Relaxed structures from a DFT study of the reaction O-H* + SnBr4 → O-SnBr3* + HBr (first ligand exchange) on hydroxylated monoclinic HfO2(-111), with 2.3 terminal OH and 2.3 bridging OH per nm²

They can include metastable forms, forms that only their symmetry keeps from distorting, and reference structures, such as a clean host or a free molecule. Many lattices were held, and may come from another functional. Learned potentials proposed many of the starting structures, and made any amorphous part.

A slab (3 Br, 11 H, 36 Hf, 78 O and 1 Sn atoms), relaxed in r2SCAN+rVV10 with the first 45 atoms held:
129
Lattice="11.8704 0 0 -4.9449 11.0328 0 0 0 27.5" pbc="T T F"
H 5.751 0.775 6.004
H 0.148 4.439 6
H 6.411 8.122 6.001
O 6.536 0.742 6.556
O 0.933 4.409 6.553
O 7.196 8.091 6.554
H 7.313 2.317 6.789
H 1.708 5.995 6.787
H -3.897 9.674 6.787
O 7.827 3.063 7.194
O 2.221 6.74 7.193
O -3.384 10.418 7.194
O 10.59 0.437 7.717
O 4.985 4.115 7.717
O -0.62 7.793 7.717
O 4.18 0.523 7.891
O -1.425 4.201 7.891
O 4.84 7.878 7.891
O 1.743 1.992 8.309
Hf 9.5 2.307 8.263
O 8.008 5.67 8.308
Hf 3.895 5.984 8.263
O 2.403 9.348 8.307
Hf -1.71 9.662 8.263
Hf 6.26 0.164 8.485
O 8.253 0.694 8.528
Hf 3.756 2.563 8.468
Hf 0.655 3.841 8.484
O 2.648 4.372 8.528
Hf -1.849 6.241 8.467
Hf 6.92 7.519 8.484
O -2.957 8.05 8.527
Hf 4.416 9.918 8.467
Hf 0.508 0.409 8.787
Hf 6.774 4.087 8.787
Hf 1.168 7.764 8.787
O 5.817 2.115 9.188
O 0.213 5.793 9.187
O 6.478 9.47 9.187
O -0.555 2.245 9.378
O 5.71 5.923 9.378
O 0.105 9.6 9.378
O 8.502 3.201 9.728
O 2.897 6.879 9.728
O -2.708 10.556 9.728
O 3.696 2.755 10.432
O -1.906 6.447 10.438
O 4.358 10.12 10.433
O 6.604 0.146 10.783
O 1.005 3.822 10.783
O 7.278 7.507 10.791
O 0.208 0.294 10.938
O 6.476 3.981 10.937
O 0.864 7.658 10.94
Hf 5.493 1.976 11.289
Hf -0.118 5.658 11.298
Hf 6.152 9.334 11.292
Hf -0.269 2.274 11.536
Hf 5.998 5.961 11.539
O 4.225 0.411 11.632
O -1.381 4.087 11.611
O 4.884 7.772 11.609
Hf 0.385 9.635 11.573
O 9.622 1.683 11.664
O 4.018 5.367 11.665
Hf 2.901 7.179 11.746
O -1.589 9.032 11.678
Hf 8.511 3.493 11.751
Hf -2.692 10.84 11.757
Hf 8.356 0.123 11.976
Hf 2.756 3.802 11.966
Hf -2.838 7.462 12.002
O 1.774 1.779 12.356
O 8.039 5.477 12.362
O 2.413 9.163 12.352
O 7.231 1.946 12.496
O 1.633 5.633 12.489
O -3.974 9.304 12.513
O 4.558 3.023 12.824
O 5.203 10.369 12.835
O -1.055 6.664 12.858
O -0.282 2.53 13.563
O 5.989 6.22 13.568
O 0.327 9.864 13.624
O 8.793 3.499 13.903
O 3.207 7.202 13.9
O 2.419 3.678 14.043
O -2.389 10.842 13.968
O -3.137 7.354 14.114
O 3.084 11.021 14.073
Hf 1.462 1.686 14.493
Hf 7.727 5.352 14.498
Hf 2.114 9.038 14.492
O 5.592 1.408 14.75
O -0.008 5.051 14.742
O 6.239 8.754 14.703
Hf 7.591 1.928 14.804
Hf 4.491 3.248 14.779
Hf 1.992 5.603 14.775
Hf -3.672 9.292 14.781
Hf 5.13 10.571 14.8
Hf -1.088 6.827 14.856
O 0.911 7.432 14.944
O 0.225 0.098 14.985
Hf -1.27 3.445 15.031
O 6.511 3.777 14.993
Hf 4.993 7.153 15.025
Hf -0.588 10.895 15.128
O 9.66 1.564 15.401
O 4.059 5.259 15.383
O 3.257 1.739 15.497
O -2.36 5.281 15.533
O -1.566 8.918 15.611
O 3.924 9.012 15.555
O 0.421 2.705 16.076
O 6.677 6.396 16.081
O 1.149 10.06 16.062
H 0.943 3.457 16.477
H 7.177 7.139 16.504
H 1.647 10.781 16.527
O 7.311 1.358 16.732
O 1.727 4.967 16.694
O -3.906 8.717 16.727
H 8.081 1.35 17.308
H 2.508 4.931 17.253
Sn -2.22 8.74 17.715
Br -0.603 6.807 17.803
Br 3.745 0.02 17.985
Br -3.108 8.532 20.039

A slab (3 Br, 11 H, 36 Hf, 78 O and 1 Sn atoms), relaxed in r2SCAN+rVV10 with the first 45 atoms held:
129
Lattice="11.8704 0 0 -4.9449 11.0328 0 0 0 27.5" pbc="T T F"
H 5.751 0.775 6.004
H 0.148 4.439 6
H 6.411 8.122 6.001
O 6.536 0.742 6.556
O 0.933 4.409 6.553
O 7.196 8.091 6.554
H 7.313 2.317 6.789
H 1.708 5.995 6.787
H -3.897 9.674 6.787
O 7.827 3.063 7.194
O 2.221 6.74 7.193
O -3.384 10.418 7.194
O 10.59 0.437 7.717
O 4.985 4.115 7.717
O -0.62 7.793 7.717
O 4.18 0.523 7.891
O -1.425 4.201 7.891
O 4.84 7.878 7.891
O 1.743 1.992 8.309
Hf 9.5 2.307 8.263
O 8.008 5.67 8.308
Hf 3.895 5.984 8.263
O 2.403 9.348 8.307
Hf -1.71 9.662 8.263
Hf 6.26 0.164 8.485
O 8.253 0.694 8.528
Hf 3.756 2.563 8.468
Hf 0.655 3.841 8.484
O 2.648 4.372 8.528
Hf -1.849 6.241 8.467
Hf 6.92 7.519 8.484
O -2.957 8.05 8.527
Hf 4.416 9.918 8.467
Hf 0.508 0.409 8.787
Hf 6.774 4.087 8.787
Hf 1.168 7.764 8.787
O 5.817 2.115 9.188
O 0.213 5.793 9.187
O 6.478 9.47 9.187
O -0.555 2.245 9.378
O 5.71 5.923 9.378
O 0.105 9.6 9.378
O 8.502 3.201 9.728
O 2.897 6.879 9.728
O -2.708 10.556 9.728
O 3.697 2.753 10.431
O -1.905 6.451 10.437
O 4.358 10.126 10.435
O 6.606 0.145 10.785
O 1.005 3.821 10.781
O 7.278 7.509 10.791
O 0.207 0.294 10.939
O 6.476 3.981 10.938
O 0.864 7.659 10.94
Hf 5.496 1.975 11.287
Hf -0.119 5.658 11.297
Hf 6.15 9.336 11.292
Hf -0.27 2.275 11.537
Hf 5.999 5.963 11.538
O 4.227 0.41 11.631
O -1.384 4.087 11.604
O 4.883 7.771 11.604
Hf 0.386 9.636 11.574
O 9.623 1.684 11.674
O 4.02 5.364 11.667
Hf 2.903 7.177 11.743
O -1.586 9.032 11.681
Hf 8.51 3.493 11.753
Hf -2.692 10.84 11.756
Hf 8.355 0.125 11.985
Hf 2.755 3.801 11.962
Hf -2.838 7.463 12.002
O 1.775 1.778 12.354
O 8.04 5.48 12.359
O 2.415 9.161 12.351
O 7.229 1.946 12.5
O 1.632 5.633 12.487
O -3.973 9.305 12.514
O 4.556 3.013 12.82
O 5.197 10.361 12.839
O -1.055 6.662 12.857
O -0.269 2.554 13.559
O 5.993 6.228 13.567
O 0.336 9.871 13.629
O 8.793 3.513 13.907
O 3.211 7.199 13.895
O 2.423 3.681 14.039
O -2.38 10.842 13.967
O -3.13 7.359 14.115
O 3.071 11.016 14.089
Hf 1.462 1.689 14.49
Hf 7.731 5.356 14.497
Hf 2.127 9.03 14.483
O -0.006 5.052 14.744
O 6.247 8.75 14.713
O 5.598 1.415 14.794
Hf 7.61 1.938 14.822
Hf 4.49 3.253 14.769
Hf 1.992 5.603 14.773
Hf -3.668 9.294 14.784
Hf 5.132 10.569 14.804
Hf -1.085 6.825 14.855
O 0.914 7.432 14.938
O 0.232 0.097 14.975
Hf -1.269 3.443 15.037
O 6.504 3.786 14.976
Hf 4.997 7.152 15.029
Hf -0.587 10.899 15.125
O 9.685 1.546 15.331
O 4.06 5.259 15.385
O 3.255 1.743 15.493
O -2.356 5.286 15.535
O -1.557 8.925 15.619
O 3.924 9.001 15.557
O 0.424 2.703 16.076
O 6.679 6.393 16.087
O 1.159 10.043 16.071
H 0.945 3.453 16.479
H 7.179 7.135 16.51
H 1.688 10.669 16.597
O 1.729 4.969 16.693
O -3.896 8.721 16.733
O 7.473 1.604 16.791
H 6.723 1.867 17.331
H 2.512 4.938 17.251
Sn -2.206 8.741 17.713
Br -0.595 6.806 17.805
Br 3.765 0.036 17.985
Br -3.071 8.569 20.047

A slab (3 Br, 11 H, 36 Hf, 78 O and 1 Sn atoms), relaxed in r2SCAN+rVV10 with the first 45 atoms held:
129
Lattice="11.8704 0 0 -4.9449 11.0328 0 0 0 27.5" pbc="T T F"
H 5.751 0.775 6.004
H 0.148 4.439 6
H 6.411 8.122 6.001
O 6.536 0.742 6.556
O 0.933 4.409 6.553
O 7.196 8.091 6.554
H 7.313 2.317 6.789
H 1.708 5.995 6.787
H -3.897 9.674 6.787
O 7.827 3.063 7.194
O 2.221 6.74 7.193
O -3.384 10.418 7.194
O 10.59 0.437 7.717
O 4.985 4.115 7.717
O -0.62 7.793 7.717
O 4.18 0.523 7.891
O -1.425 4.201 7.891
O 4.84 7.878 7.891
O 1.743 1.992 8.309
Hf 9.5 2.307 8.263
O 8.008 5.67 8.308
Hf 3.895 5.984 8.263
O 2.403 9.348 8.307
Hf -1.71 9.662 8.263
Hf 6.26 0.164 8.485
O 8.253 0.694 8.528
Hf 3.756 2.563 8.468
Hf 0.655 3.841 8.484
O 2.648 4.372 8.528
Hf -1.849 6.241 8.467
Hf 6.92 7.519 8.484
O -2.957 8.05 8.527
Hf 4.416 9.918 8.467
Hf 0.508 0.409 8.787
Hf 6.774 4.087 8.787
Hf 1.168 7.764 8.787
O 5.817 2.115 9.188
O 0.213 5.793 9.187
O 6.478 9.47 9.187
O -0.555 2.245 9.378
O 5.71 5.923 9.378
O 0.105 9.6 9.378
O 8.502 3.201 9.728
O 2.897 6.879 9.728
O -2.708 10.556 9.728
O 3.696 2.759 10.433
O -1.905 6.447 10.439
O 4.358 10.121 10.432
O 6.603 0.147 10.783
O 1.007 3.821 10.784
O 7.279 7.507 10.79
O 0.208 0.294 10.937
O 6.476 3.981 10.938
O 0.864 7.658 10.94
Hf 5.491 1.977 11.289
Hf -0.115 5.657 11.298
Hf 6.15 9.334 11.292
Hf -0.268 2.274 11.535
Hf 5.998 5.963 11.538
O 4.226 0.409 11.635
O -1.379 4.087 11.61
O 4.881 7.773 11.604
Hf 0.386 9.635 11.573
O 9.624 1.683 11.663
Hf 8.512 3.492 11.75
O 4.02 5.368 11.673
Hf 2.9 7.18 11.747
O -1.588 9.029 11.674
Hf -2.691 10.837 11.754
Hf 8.356 0.123 11.975
Hf 2.755 3.804 11.975
Hf -2.838 7.461 12.001
O 1.777 1.777 12.355
O 8.046 5.476 12.36
O 2.411 9.165 12.352
O 7.231 1.946 12.495
O 1.632 5.634 12.491
O -3.974 9.303 12.509
O 4.552 3.018 12.826
O 5.203 10.37 12.832
O -1.051 6.664 12.861
O -0.278 2.531 13.563
O 6.011 6.247 13.559
O 0.321 9.848 13.628
O 8.801 3.497 13.899
O 3.197 7.216 13.904
O -2.386 10.833 13.964
O 2.405 3.67 14.058
O -3.127 7.362 14.117
O 3.086 11.02 14.073
Hf 1.471 1.679 14.484
Hf 7.727 5.352 14.494
Hf 2.115 9.037 14.497
O 5.6 1.401 14.748
O 6.238 8.757 14.692
Hf 7.596 1.927 14.804
Hf 4.493 3.245 14.783
O -0.008 5.053 14.759
Hf 2.008 5.606 14.794
Hf -3.679 9.295 14.775
Hf 5.13 10.571 14.798
Hf -1.086 6.824 14.855
O 0.223 0.102 14.977
Hf -1.268 3.445 15.024
O 6.519 3.774 14.984
Hf 4.994 7.152 15.021
O 0.909 7.429 14.978
Hf -0.581 10.895 15.128
O 4.094 5.245 15.292
O 9.666 1.566 15.404
O 3.259 1.724 15.492
O -2.361 5.279 15.527
O -1.57 8.924 15.645
O 3.928 9.015 15.556
O 0.436 2.705 16.081
O 6.678 6.397 16.078
O 1.153 10.061 16.065
H 0.992 3.415 16.48
H 7.171 7.136 16.51
H 1.651 10.783 16.528
O 7.316 1.357 16.731
O 1.891 5.089 16.732
O 7.937 8.756 16.728
H 8.084 1.351 17.31
H 1.228 5.439 17.334
Sn -2.253 8.816 17.715
Br -0.761 6.766 17.882
Br 3.793 0.049 18
Br -3.126 8.637 20.045

A slab (3 Br, 11 H, 36 Hf, 78 O and 1 Sn atoms), relaxed in r2SCAN+rVV10 with the first 45 atoms held:
129
Lattice="11.8704 0 0 -4.9449 11.0328 0 0 0 27.5" pbc="T T F"
H 5.751 0.775 6.004
H 0.148 4.439 6
H 6.411 8.122 6.001
O 6.536 0.742 6.556
O 0.933 4.409 6.553
O 7.196 8.091 6.554
H 7.313 2.317 6.789
H 1.708 5.995 6.787
H -3.897 9.674 6.787
O 7.827 3.063 7.194
O 2.221 6.74 7.193
O -3.384 10.418 7.194
O 10.59 0.437 7.717
O 4.985 4.115 7.717
O -0.62 7.793 7.717
O 4.18 0.523 7.891
O -1.425 4.201 7.891
O 4.84 7.878 7.891
O 1.743 1.992 8.309
Hf 9.5 2.307 8.263
O 8.008 5.67 8.308
Hf 3.895 5.984 8.263
O 2.403 9.348 8.307
Hf -1.71 9.662 8.263
Hf 6.26 0.164 8.485
O 8.253 0.694 8.528
Hf 3.756 2.563 8.468
Hf 0.655 3.841 8.484
O 2.648 4.372 8.528
Hf -1.849 6.241 8.467
Hf 6.92 7.519 8.484
O -2.957 8.05 8.527
Hf 4.416 9.918 8.467
Hf 0.508 0.409 8.787
Hf 6.774 4.087 8.787
Hf 1.168 7.764 8.787
O 5.817 2.115 9.188
O 0.213 5.793 9.187
O 6.478 9.47 9.187
O -0.555 2.245 9.378
O 5.71 5.923 9.378
O 0.105 9.6 9.378
O 8.502 3.201 9.728
O 2.897 6.879 9.728
O -2.708 10.556 9.728
O 3.708 2.777 10.428
O -1.912 6.445 10.432
O 4.373 10.143 10.448
O 6.627 0.151 10.797
O 1.003 3.826 10.768
O 7.272 7.523 10.792
O 0.204 0.289 10.945
O 6.475 3.985 10.942
O 0.862 7.656 10.935
Hf 5.505 1.98 11.29
Hf -0.115 5.65 11.283
Hf 6.135 9.345 11.312
Hf -0.271 2.279 11.542
Hf 0.391 9.64 11.531
O 4.22 0.417 11.569
O -1.386 4.091 11.6
Hf 6.001 5.969 11.557
O 4.874 7.767 11.585
O 9.632 1.678 11.712
O 4.031 5.364 11.702
Hf 2.903 7.171 11.748
O -1.599 9.041 11.685
Hf -2.694 10.862 11.737
Hf 8.507 3.51 11.768
Hf 8.378 0.111 12.022
Hf 2.753 3.796 11.966
Hf -2.854 7.458 11.981
O 1.764 1.803 12.326
O 2.431 9.15 12.347
O 8.02 5.491 12.371
O 7.243 1.961 12.505
O 1.624 5.617 12.479
O -3.984 9.301 12.554
O 4.539 2.993 12.825
O -1.065 6.679 12.829
O 5.22 10.277 12.931
O 0.39 9.936 13.547
O -0.274 2.569 13.562
O 6.02 6.347 13.59
O 8.797 3.558 13.93
O 3.156 7.171 13.899
O -2.363 10.916 13.883
O 8.03 0.016 14.098
O 2.411 3.647 14.054
O -3.172 7.363 14.098
Hf 1.468 1.712 14.484
Hf 2.112 9.045 14.477
Hf 7.703 5.423 14.585
O 5.608 1.412 14.716
O -0.018 5.076 14.698
Hf -3.531 9.335 14.7
Hf 7.596 1.96 14.794
Hf 4.486 3.206 14.786
Hf 1.962 5.593 14.773
Hf -1.103 6.886 14.789
O 0.266 0.096 14.856
Hf 5.151 10.627 14.938
Hf -1.267 3.49 15.028
O 6.491 3.796 14.981
O 0.892 7.451 14.991
Hf -0.569 10.867 15.026
Hf 4.908 7.091 15.073
O 4.049 5.208 15.293
O 6.347 8.769 15.271
O -1.517 8.948 15.322
O 9.666 1.609 15.391
O 3.919 9.007 15.398
O 3.267 1.664 15.559
O -2.328 5.365 15.579
O 0.418 2.714 16.07
O 6.712 6.412 16.131
O 1.084 10.084 16.077
H 0.939 3.45 16.494
H 1.609 10.833 16.481
O 7.305 1.336 16.707
O 1.705 4.989 16.69
O -3.515 9.047 16.822
H 8.062 1.277 17.298
H 2.461 5.012 17.286
H -2.682 8.832 17.256
Sn 6.655 8.061 17.39
Br 5.665 10.477 17.846
Br 4.229 7.149 17.87
Br 7.725 7.278 19.489
